First-principles data

tetragonal Nb₄N₃ (I4/mmm), interstitial fluorine atom, F on the N site with the host atom pushed off it, p(HF) = p(H₂) = 1 bar, assuming no compound formation
functional: r²SCAN+rVV10 on rescaled r²SCAN geometries
remark: not checked against measurements; the lowest interstitial has a host atom off its site, which may take a high barrier to reach
log10 of the fluorine solubility (atoms per host atom) at 100 °C: -25.4
log10 of the fluorine solubility (atoms per host atom) at 400 °C: -15.9
log10 of the fluorine solubility (atoms per host atom) at 800 °C: -11.4

cubic NiSi₂ (Fm-3m), interstitial fluorine atom, P_HF = P_H₂ = 1 bar, solid solution only, compounds not considered
functional: RPBE on rescaled r²SCAN geometries
remark: not checked against measurements
log10 of the fluorine solubility (atoms per host atom) at 100 °C: -39.7
log10 of the fluorine solubility (atoms per host atom) at 400 °C: -24.0
log10 of the fluorine solubility (atoms per host atom) at 800 °C: -16.7